DFT results

* 4H-SiC (P6₃mc), Ti–P defect pair (TiSi–PSi), 4H polytype, charge +1, C1 symmetry, atom: the defect's P, with 4 C as neighbours: HSE06 at r2SCAN's lattice single-atom (Einstein) wavenumber (stiffest axis, with all other atoms held) 540 cm-1
* C (Fd-3m), O on C's site next to Sn on C's site, charge 0, Cs symmetry, atom: the defect's O, with 2 C and 1 Sn as neighbours: HSE06 at r2SCAN's lattice single-atom (Einstein) wavenumber (stiffest axis, with all other atoms held) 950 cm-1